Simulation summary

* B2 Ti1 in P6/mmm, No. 191, in the unit cell of MgB$_2$: PBEsol mean nearest-neighbour distance 2.009 angstrom, average nearest-neighbor distance at the 12-coordinate Ti site 2.487 angstrom
* D022 VAl$_3$, +3% equibiaxial strain in (001), other strain components zero: r2SCAN mean nearest-neighbour distance 2.727 angstrom, shortest V nearest-neighbour distance 2.727 angstrom, longest V–X distance (X = first-shell neighbor) 2.822 angstrom
* Cu1 Ni1 Ru2 in P3m1, No. 156, in the unit cell of Ru$_2$IrNi: PBEsol mean nearest-neighbour distance 2.556 angstrom, average nearest-neighbor distance at the 12-coordinate Cu site 2.647 angstrom
* As2 Ca1 Pd2 in I4/mmm, No. 139, in the unit cell of CaFe$_2$As$_2$: PBEsol mean nearest-neighbour distance 2.485 angstrom, average nearest-neighbor distance at the 4-coordinate Pd site 2.417 angstrom
* B1 Mo1 in P$\bar{6}$m2, No. 187, in the unit cell of MoC: PBEsol mean nearest-neighbour distance 2.182 angstrom, average nearest-neighbor distance at the 6-coordinate B site 2.182 angstrom
* Pd1 Ti1 in P4/mmm, No. 123, in the unit cell of PdCd: PBEsol mean nearest-neighbour distance 2.807 angstrom, average nearest-neighbor distance at the 12-coordinate Ti site 2.872 angstrom
* Ag1 Al1 Cu1 in P3m1, No. 156, in the unit cell of NiCuAl: PBEsol mean nearest-neighbour distance 2.437 angstrom, average nearest-neighbor distance at the 12-coordinate Ag site 2.607 angstrom
* La1 O3 Sc1 in P$\bar{6}$m2, No. 187, in the unit cell of LaLuO$_3$: PBEsol mean nearest-neighbour distance 2.268 angstrom, average nearest-neighbor distance at the 6-coordinate Sc site 2.224 angstrom
* HfZrBSi in P4/mmm, on the lattice of HfZrCSi: PBEsol mean nearest-neighbour distance 2.496 angstrom, average nearest-neighbor distance at the 6-coordinate B site 2.501 angstrom
* ZrWN in P3m1, on the lattice of TiWN: PBEsol mean nearest-neighbour distance 2.075 angstrom, average nearest-neighbor distance at the 3-coordinate Zr site 2.140 angstrom
* face-centered tetragonal In, [001], [100] shear strain component = +3%: PBEsol mean nearest-neighbour distance 3.246 angstrom
* KZnP in P-6m2, on the lattice of KZnAs: PBEsol mean nearest-neighbour distance 2.788 angstrom, average nearest-neighbor distance at the 3-coordinate P site 2.418 angstrom
* LiCu2Si in Fm-3m, on the lattice of LiCu2Ge: PBEsol mean nearest-neighbour distance 2.517 angstrom, average nearest-neighbor distance at the 8-coordinate Si site 2.517 angstrom
* ordered Sc$_{0.5}$Al$_{0.5}$N in P4/mmm, No. 123, +3.6% uniaxial deformation along [110], cell otherwise fixed: PBEsol mean nearest-neighbour distance 2.145 angstrom, shortest Al nearest-neighbour distance 2.145 angstrom, longest Al–X distance (X = first-shell neighbor) 2.223 angstrom
* fcc Al, +1% equibiaxial strain in (110), other strain components zero: PBEsol mean nearest-neighbour distance 2.838 angstrom, shortest Al nearest-neighbour distance 2.838 angstrom, longest Al–X distance (X = first-shell neighbor) 2.866 angstrom
* w-BN, +2% equibiaxial strain in (10$\bar{1}$0), other strain components zero: PBEsol mean nearest-neighbour distance 1.566 angstrom, shortest B nearest-neighbour distance 1.566 angstrom, longest B–X distance (X = first-shell neighbor) 1.608 angstrom
* AlBN2 in P3m1, +2.4% biaxial strain in the (10-10) plane, other dimensions held: PBEsol mean nearest-neighbour distance 1.655 angstrom, shortest N nearest-neighbour distance 1.541 angstrom, longest N–X distance (X = first-shell neighbor) 1.938 angstrom
* SrCd2As2 in P-3m1, on the lattice of BaCd2As2: PBEsol mean nearest-neighbour distance 2.843 angstrom, average nearest-neighbor distance at the 6-coordinate Sr site 3.238 angstrom
* delta-TiH2 in Fm-3m, -4.5% biaxial strain in the (001) plane, other dimensions held: PBEsol mean nearest-neighbour distance 1.838 angstrom, shortest Ti nearest-neighbour distance 1.838 angstrom, longest Ti–X distance (X = first-shell neighbor) 1.838 angstrom
* Ru1 Ta1 Ti1 W1 in F$\bar{4}$3m, No. 216, in the unit cell of TaWMoRu: PBEsol mean nearest-neighbour distance 2.716 angstrom, average nearest-neighbor distance at the 8-coordinate Ti site 2.716 angstrom
* Ni3 V1 in I4/mmm, No. 139, in the unit cell of NbNi$_3$: PBEsol mean nearest-neighbour distance 2.538 angstrom, average nearest-neighbor distance at the 12-coordinate V site 2.563 angstrom
* Mo2 Zr1 in Fd$\bar{3}$m, No. 227, in the unit cell of ZrZn$_2$: PBEsol mean nearest-neighbour distance 2.721 angstrom, average nearest-neighbor distance at the 6-coordinate Mo site 2.573 angstrom
* Au1 Cu1 In1 in F$\bar{4}$3m, No. 216, in the unit cell of AuAgIn: r2SCAN mean nearest-neighbour distance 2.785 angstrom, average nearest-neighbor distance at the 4-coordinate Cu site 2.785 angstrom
* alpha-Sn in Fd-3m, +1% biaxial strain in the (001) plane, other dimensions held: PBEsol mean nearest-neighbour distance 2.847 angstrom, shortest Sn nearest-neighbour distance 2.847 angstrom, longest Sn–X distance (X = first-shell neighbor) 2.847 angstrom
* Rh1 Ru1 in P4/mmm, No. 123: r2SCAN mean nearest-neighbour distance 2.670 angstrom, mean interatomic distance between rhodium and its 12 nearest neighbouring atoms 2.683 angstrom, mean interatomic distance between ruthenium and its 12 nearest neighbouring atoms 2.683 angstrom
* rock-salt TiC in Fm-3m, +3.38% shear strain between [110] and [001]: PBEsol mean nearest-neighbour distance 2.147 angstrom, shortest C nearest-neighbour distance 2.147 angstrom, longest C–X distance (X = first-shell neighbor) 2.147 angstrom
* A15 Mo$_3$Ge in Pm$\bar{3}$n, No. 223, in the unit cell of Mo$_3$Si: PBEsol mean nearest-neighbour distance 2.503 angstrom, average nearest-neighbor distance at the 12-coordinate Ge site 2.719 angstrom
* K2NiF4-type Sr$_2$TiO$_4$, -1.5% uniaxial deformation along [001], cell otherwise fixed: PBEsol mean nearest-neighbour distance 2.082 angstrom, shortest Ti nearest-neighbour distance 1.938 angstrom, longest Ti–X distance (X = first-shell neighbor) 1.966 angstrom
* zinc blende AlSb, +3% uniaxial deformation along [110], cell otherwise fixed: PBEsol mean nearest-neighbour distance 2.681 angstrom, shortest Al nearest-neighbour distance 2.681 angstrom, longest Al–X distance (X = first-shell neighbor) 2.704 angstrom
* InBPSb in R3m, +3% biaxial strain in the (0001) plane, other dimensions held: PBEsol mean nearest-neighbour distance 2.219 angstrom, shortest P nearest-neighbour distance 1.960 angstrom, longest P–X distance (X = first-shell neighbor) 1.960 angstrom
* trigonal Mg$_3$Sb$_2$, +2% uniaxial deformation along [11$\bar{2}$0], cell otherwise fixed: r2SCAN mean nearest-neighbour distance 2.891 angstrom, shortest Sb nearest-neighbour distance 2.837 angstrom, longest Sb–X distance (X = first-shell neighbor) 3.155 angstrom
* body-centered cubic Mo, [001], [110] shear strain component = +3%: PBEsol mean nearest-neighbour distance 2.672 angstrom, shortest Mo nearest-neighbour distance 2.672 angstrom, longest Mo–X distance (X = first-shell neighbor) 2.748 angstrom